Relaxed structures from a DFT study of a Ga vacancy near the interface of SiO2 on the polar faces of GaN

They can include metastable forms and reference structures, such as a clean host or a free molecule. Learned potentials proposed many of the starting structures, and made any amorphous part.

A periodic cell (Ga157H12N150O146Si66, charge +1), relaxed in HSE06:
531
Lattice="11.0371 11.4701 0 -11.9201 11.4701 0 0.483 -0.349 25.1699" pbc="T T T"
N -3.029 7.219 0.521
N -9.18 8.867 0.451
N 2.294 8.861 0.451
N -3.463 18.696 0.512
N -6.888 11.129 0.615
N 4.591 11.129 0.605
N -2.104 4.198 0.712
N 3.225 5.749 0.716
N 0.113 6.489 0.726
N -6.074 8.028 0.702
N 5.41 8.034 0.684
N -2.541 15.672 0.703
N -5.671 16.369 0.744
N 2.779 17.218 0.723
N -0.325 17.967 0.728
N -0.779 9.573 0.835
N 5.798 16.367 0.762
N -1.213 21.054 0.837
N -1.168 1.206 0.918
N 1.008 3.484 0.857
N -3.763 10.363 0.851
N 7.715 10.374 0.853
N -10.03 11.949 0.857
N 1.429 11.932 0.88
N -1.614 12.675 0.914
N -4.725 13.411 0.902
N 6.749 13.412 0.911
N 0.565 14.952 0.861
N -7.81 14.207 0.969
N 3.662 14.209 0.984
Ga -7.41 9.365 1.228
Ga 4.071 9.366 1.217
Ga -3.472 5.447 1.273
Ga 1.877 7.071 1.265
Ga -1.231 7.746 1.256
Ga -4.287 8.561 1.334
Ga 7.195 8.567 1.324
Ga -10.452 10.108 1.325
Ga 1.015 10.093 1.336
Ga 3.27 12.366 1.346
Ga -3.907 16.923 1.263
Ga 1.437 18.549 1.27
Ga -1.667 19.225 1.258
Ga -2.507 2.446 1.443
Ga 2.763 4.011 1.433
Ga -0.362 4.75 1.37
Ga 5 6.222 1.364
Ga -5.164 11.599 1.387
Ga 6.308 11.6 1.391
Ga -8.201 12.37 1.357
Ga -2.948 13.921 1.438
Ga 2.316 15.483 1.445
Ga -0.801 16.225 1.367
Ga 4.549 17.69 1.381
Ga 0.562 1.72 1.502
Ga -2.03 10.903 1.495
Ga 9.449 10.907 1.498
Ga 0.112 13.19 1.511
Ga -6.041 14.675 1.522
Ga 5.432 14.67 1.54
N 1.897 7.059 3.242
N -1.234 7.787 3.243
N -7.392 9.331 3.227
N 4.091 9.331 3.216
N -1.669 19.264 3.249
N -0.337 4.736 3.328
N -3.426 5.508 3.262
N -6.5 6.271 3.321
N 4.991 6.273 3.306
N -4.296 8.548 3.284
N 7.191 8.553 3.278
N -10.457 10.088 3.289
N 1.016 10.078 3.289
N -5.171 11.605 3.347
N -8.241 12.376 3.336
N 3.233 12.374 3.331
N -0.776 16.209 3.323
N -3.858 16.985 3.255
N 1.454 18.532 3.251
N 0.582 1.695 3.423
N -2.53 2.452 3.395
N 2.766 3.993 3.368
N -2.067 10.858 3.417
N 9.414 10.865 3.423
N 6.308 11.607 3.352
N 0.136 13.163 3.428
N -2.971 13.926 3.391
N -6.049 14.68 3.435
N 2.321 15.464 3.378
N 5.424 14.675 3.451
Ga 3.22 5.789 3.933
Ga 0.119 6.539 3.893
Ga -2.977 7.274 3.933
Ga -6.07 8.062 3.925
Ga 5.416 8.066 3.917
Ga -9.133 8.826 3.932
Ga 2.349 8.826 3.923
Ga -0.744 9.551 3.942
Ga -0.322 18.007 3.9
Ga -3.413 18.748 3.934
Ga -1.181 21.03 3.943
Ga -1.191 1.189 4.022
Ga 1 3.49 3.995
Ga -2.11 4.253 3.964
Ga -5.17 5.013 3.982
Ga -3.848 10.327 3.967
Ga 7.633 10.329 3.97
Ga -6.936 11.092 3.956
Ga 4.539 11.093 3.952
Ga -10.009 11.867 3.963
Ga 1.467 11.858 3.957
Ga -1.639 12.653 4.019
Ga -4.731 13.385 4.005
Ga 6.749 13.385 4.015
Ga -7.831 14.167 3.991
Ga 3.637 14.161 4
Ga 0.553 14.96 3.998
Ga -2.546 15.728 3.963
Ga -5.6 16.485 3.972
Ga 2.768 17.257 3.953
N 1.003 3.477 5.932
N -2.113 4.253 5.918
N -5.182 5.015 5.93
N 3.239 5.782 5.876
N 0.131 6.541 5.864
N -2.978 7.286 5.896
N -6.059 8.057 5.899
N 5.438 8.062 5.889
N -9.13 8.829 5.898
N 2.355 8.836 5.879
N -0.735 9.564 5.891
N -3.848 10.328 5.921
N 7.637 10.335 5.93
N -6.933 11.095 5.922
N 4.546 11.1 5.915
N -10.021 11.874 5.921
N 1.454 11.856 5.91
N -4.743 13.394 5.942
N -7.828 14.178 5.942
N 0.554 14.943 5.93
N -2.544 15.727 5.919
N -5.599 16.485 5.921
N 2.779 17.248 5.901
N -0.312 18.001 5.872
N -3.404 18.762 5.902
N -1.174 21.051 5.899
N -1.186 1.184 5.972
N -1.638 12.639 5.963
N 6.741 13.399 5.955
N 3.637 14.171 5.953
Ga 2.77 4.015 6.524
Ga -0.333 4.757 6.501
Ga 1.914 7.049 6.49
Ga -1.211 7.8 6.522
Ga -10.456 10.096 6.547
Ga -2.068 10.823 6.529
Ga 9.413 10.847 6.532
Ga -8.257 12.38 6.536
Ga 3.209 12.367 6.542
Ga 0.151 13.146 6.543
Ga -2.978 13.931 6.527
Ga -6.049 14.702 6.546
Ga 5.417 14.698 6.547
Ga 2.309 15.474 6.545
Ga -0.768 16.217 6.533
Ga 1.453 18.512 6.52
Ga -1.634 19.275 6.521
Ga 0.594 1.689 6.567
Ga -3.432 5.522 6.581
Ga 4.996 6.283 6.557
Ga -4.296 8.553 6.563
Ga 7.197 8.554 6.572
Ga -7.369 9.318 6.569
Ga 4.116 9.317 6.559
Ga 1.016 10.082 6.553
Ga -5.163 11.606 6.558
Ga 6.309 11.61 6.552
Ga 8.506 13.931 6.55
Ga -3.855 16.997 6.588
Ga 4.533 17.751 6.572
N -0.342 4.75 8.44
N 1.941 7.051 8.418
N 2.754 4.031 8.458
N -3.455 5.518 8.545
N 5.016 6.268 8.508
N -1.224 7.804 8.474
N -4.294 8.557 8.53
N -7.361 9.318 8.548
N 4.133 9.318 8.518
N -10.445 10.116 8.52
N 1.013 10.083 8.527
N -2.052 10.807 8.478
N 9.422 10.856 8.49
N -5.154 11.61 8.517
N 6.316 11.618 8.514
N -8.254 12.388 8.491
N 3.201 12.37 8.5
N 0.163 13.13 8.495
N -2.992 13.926 8.456
N 8.497 13.926 8.495
N -6.053 14.71 8.501
N 5.409 14.706 8.499
N 2.283 15.485 8.483
N -0.769 16.194 8.482
N 4.53 17.746 8.54
N 1.465 18.509 8.461
N -1.61 19.301 8.472
N 0.61 1.691 8.553
N 7.223 8.562 8.552
N -3.859 16.999 8.57
Ga 0.167 6.548 8.979
Ga -1.65 12.635 8.985
Ga -7.852 14.216 9.041
Ga 3.61 14.201 9.031
Ga 1.005 3.536 9.095
Ga -2.102 4.248 9.105
Ga 2.345 8.802 9.127
Ga 7.661 10.352 9.117
Ga -6.926 11.133 9.112
Ga 4.544 11.118 9.096
Ga 9.83 12.653 9.072
Ga -4.745 13.417 9.117
Ga 6.724 13.423 9.119
Ga -2.531 15.686 9.119
Ga -0.29 17.982 9.057
Ga 1.88 20.267 9.129
Ga -1.164 21.088 9.144
Ga 3.245 5.792 9.16
Ga -2.973 7.291 9.184
Ga -6.029 8.026 9.203
Ga 5.468 8.019 9.236
Ga -0.735 9.545 9.18
Ga -3.807 10.338 9.153
Ga -9.978 11.87 9.175
Ga 1.455 11.852 9.184
Ga 0.546 14.915 9.157
Ga -5.632 16.471 9.223
Ga 5.817 16.468 9.229
Ga 2.76 17.241 9.191
Ga -3.373 18.775 9.212
N 0.227 6.561 10.845
N -1.673 12.621 10.863
N -7.922 14.234 10.928
N 3.554 14.224 10.919
N -1.172 1.206 11.014
N -2.113 4.245 11.039
O 7.76 10.62 10.992
N -0.351 18.01 10.973
N 0.943 3.55 11.098
N 3.252 5.765 11.08
N 5.416 8.001 11.14
N 2.36 8.82 11.075
N -3.746 10.361 11.103
N -6.952 11.144 11.098
N 4.546 11.134 11.098
N -4.783 13.411 11.071
N 6.696 13.435 11.073
N 0.485 14.859 11.139
N -2.528 15.614 11.056
N 2.723 17.24 11.12
N 1.889 20.274 11.073
N -2.982 7.279 11.162
N -6.028 8.048 11.227
N -0.701 9.486 11.214
N 5.757 16.446 11.25
Ga -1.847 19.198 11.221
N -1.187 21.049 11.159
N 1.481 11.849 11.251
N -9.976 11.892 11.272
N -5.665 16.424 11.272
Ga 0.579 1.736 11.4
Ga 4.16 9.287 11.431
Ga -7.388 9.337 11.456
Ga -0.375 4.898 11.566
Ga -1.139 7.616 11.646
Ga 3.279 12.492 11.618
Ga -2.973 13.809 11.648
Ga 8.497 13.94 11.642
Ga 1.918 7.012 11.749
Ga -1.943 10.888 11.658
Ga -5.128 11.612 11.686
Ga 6.324 11.644 11.671
Ga -8.154 12.524 11.722
Ga 0.004 13.029 11.659
Ga -6.195 14.57 11.703
Ga 5.281 14.607 11.668
Ga -0.776 16.239 11.662
Ga 2.751 4.04 11.763
Ga -3.469 5.468 11.761
Ga 9.477 10.922 11.764
Ga 2.26 15.448 11.773
Ga -3.885 16.673 11.832
Ga 1.367 18.483 11.819
Ga 4.943 6.345 11.93
Ga -4.232 8.616 11.869
Ga 1.076 10.012 11.89
Ga 0.615 21.495 11.893
Ga 4.422 17.742 11.97
O -0.857 6.087 13.034
O -0.943 11.776 13.152
O -7.01 13.535 13.187
O 4.46 13.538 13.176
H 2.669 3.884 13.285
H 1.718 6.899 13.266
N 8.331 8.488 13.317
H 2.311 15.313 13.302
H 1.239 18.483 13.334
O 6.313 11.225 13.416
O -5.266 11.332 13.433
O -2.906 13.466 13.429
O 8.458 13.692 13.417
O -0.716 16.682 13.412
O -3.283 5.304 13.548
O 9.607 11.273 13.537
O -3.353 17.038 13.467
O -9.994 9.784 13.637
O -4.122 8.936 13.66
O 1.35 9.664 13.654
O 4.821 6.372 13.773
N 7.348 8.471 13.784
O 4.283 17.829 13.803
Si -1.87 5.617 14.23
Si -2.061 12.359 14.242
Si -1.996 16.832 14.341
Si -4.411 10.36 14.38
Si 9.088 12.562 14.357
O -2.967 11.089 14.698
Si 4.467 13.951 14.737
Si -6.906 13.894 14.795
O 3.244 8.149 14.895
Si 2.236 9.413 14.944
Si -9.118 9.459 14.942
Si 6.473 11.504 14.942
O -5.702 15.008 14.88
O 5.584 15.102 14.891
O -1.283 4.333 14.985
O -7.9 10.541 14.95
O 2.61 19.465 14.993
Si 3.983 6.707 15.103
O 3.23 10.734 15.075
Si 3.429 18.08 15.153
O -0.778 1.748 15.262
O 2.838 5.561 15.337
O -1.911 6.867 15.257
O -8.324 14.485 15.283
O -2.037 15.534 15.295
O 2.371 16.833 15.345
O -1.996 18.122 15.35
O 7.872 12.09 15.371
O 3.048 14.255 15.415
O 5.087 12.543 15.508
O -1.302 13.02 15.505
O 1.043 3.547 15.665
O -5.354 10.254 15.704
O -6.552 12.636 15.722
O 0.477 14.908 15.798
Si -0.521 3.231 15.875
Si 2.55 4.076 15.909
O 5.8 10.338 15.852
O -4.157 5.845 16.016
Si -6.744 11.044 15.972
Si 2.002 15.406 15.995
O -4.343 17.15 16.01
Si 4.371 11.058 16.13
Si -1.076 14.517 16.088
Si -5.036 15.674 16.209
Si 6.327 15.79 16.171
O 1.414 9.354 16.314
O 1.056 21.091 16.282
Si -2.999 6.934 16.435
Si -3.176 18.226 16.449
O 4.867 6.812 16.505
O -6.742 6.707 16.567
O 8.331 8.326 16.628
O -3.358 8.494 16.697
O 7.47 14.77 16.65
O -1.045 9.822 16.913
O -4.058 14.596 16.896
O -1.44 21.342 16.872
O -6.267 15.916 17.234
O 5.18 15.856 17.312
O -1.113 3.252 17.405
O 2.687 4.114 17.493
Si 9.033 9.508 17.5
Si -2.525 9.608 17.541
O -7.234 10.775 17.487
Si 0.043 21.083 17.506
Si 0.419 9.512 17.554
O 3.898 11.028 17.625
O -1.57 14.567 17.647
O 2.204 15.489 17.572
O 8.015 10.752 17.675
Si 5.333 5.929 17.81
O -2.388 6.404 17.835
O -3.402 10.946 17.767
Si 4.812 17.34 17.883
O -2.681 17.792 17.922
Si -2.641 3.126 17.98
Si -3.11 14.541 18.215
O 0.096 19.657 18.296
O 0.458 8.126 18.399
O 0.891 10.747 18.516
O -10.584 10.816 18.523
O 6.681 6.384 18.634
O -4.874 6.332 18.706
O 8.104 13.171 18.673
Si 2.812 4.853 18.9
O 4.127 5.811 18.878
Si 7.542 11.679 18.93
O -2.177 9.106 19.042
Si -7.073 11.249 19.026
Si 2.272 16.303 18.953
O 3.618 17.212 18.955
O -2.517 20.591 19.03
O -3.082 4.268 19.054
Si -3.328 5.88 19.05
Si -3.951 11.701 19.113
O 5.944 11.659 19.062
O -3.384 13.204 19.055
O 0.994 17.27 19.143
Si -3.734 17.372 19.087
O 1.518 5.777 19.192
Si 4.374 11.351 19.165
O -5.537 11.673 19.22
O -3.542 15.766 19.197
O -7.951 12.591 19.267
O 3.614 12.726 19.499
Si 1 7.236 19.641
Si 0.534 18.761 19.576
O 2.947 3.634 19.929
O -7.502 10.01 19.998
Si 0.704 11.286 20.045
O 3.985 10.056 20.063
Si -10.743 11.327 20.059
O 2.35 15.14 20.052
O 1.648 1.387 20.302
O 2.272 8.008 20.273
Si 9.431 10.076 20.35
O 8.128 11.029 20.294
O 1.165 12.822 20.28
Si -8.787 13.547 20.28
O 1.813 19.468 20.255
O -2.837 6.52 20.441
Si -2.074 10.01 20.387
O -3.388 10.937 20.433
O -0.838 11.05 20.434
Si 2.598 13.598 20.419
O 10.668 11.104 20.455
O -3.323 18.082 20.468
O -0.7 18.592 20.632
O -0.212 7 20.707
Si -8.645 9.342 20.943
Si 2.825 9.351 20.977
O -9.847 10.417 21.04
O 1.614 10.415 21.05
Si -1.687 7.264 21.31
Si -2.151 18.829 21.3
O -1.932 8.855 21.485
O -2.435 20.416 21.485
O -7.952 13.647 21.654
O 3.35 13.704 21.839
O 4.911 11.574 22.322
O -6.571 11.512 22.352
O -8.249 8.923 22.465
O 3.217 8.948 22.499
O -1.844 6.702 22.841
Si -7.088 12.951 22.807
O -2.263 18.237 22.828
Si 4.342 12.966 22.863
O -5.743 8.965 23.422
O 5.715 8.977 23.401
O 4.935 4.504 23.495
O 1.121 7.635 23.531
O 4.498 16.003 23.489
O -0.858 16.08 23.547
O 0.683 19.127 23.533
O -1.7 2.231 23.632
O -0.416 4.581 23.556
O 2.339 5.046 23.564
O -5.885 13.726 23.572
O -2.124 13.717 23.619
O 5.545 13.738 23.625
O -3.552 15.896 23.64
O 1.893 16.525 23.569
O 1.12 1.187 23.749
O -3.123 4.402 23.65
O -4.511 6.574 23.675
O 6.973 6.582 23.654
O 4.274 6.93 23.81
O -3.143 8.642 23.826
O 8.306 8.65 23.838
Si 2.272 8.696 23.814
Ga -5.875 10.704 23.79
O -1.572 10.665 23.836
Ga 5.594 10.72 23.762
O 9.904 10.66 23.845
O -4.133 11.227 23.826
O 7.34 11.232 23.811
O 0.689 12.657 23.755
O 3.82 18.412 23.828
Si 1.855 20.174 23.793
Ga 0.769 5.883 23.936
O -9.815 10.208 23.884
O 1.604 10.186 23.904
Ga 0.329 17.376 23.937
Si -3.395 18.536 23.943
Si -2.958 7.057 23.954
O 3.275 12.423 24.021
O -8.224 12.521 23.952
Si -2.124 15.253 24.049
Ga -5.312 15.486 23.96
Ga 6.154 15.497 23.985
Ga -0.622 0.898 24.113
Si -1.691 3.768 24.058
Si 3.786 5.397 24.089
Si -5.748 7.569 24.104
Si 5.736 7.578 24.084
Ga -1.064 12.374 24.11
Si 3.339 16.875 24.096
Si -3.033 10.173 24.254
Si 8.438 10.181 24.256
Si 1.854 11.726 24.298
Si -9.602 11.757 24.268
H 1.497 3.079 25.005
H -0.344 9.349 24.991
H -4.27 13.026 25.048
H 1.059 14.545 25.01
H -0.785 20.827 24.992
H 7.203 13.033 25.057
H -7.247 13.873 25.125
H 4.249 13.889 25.142
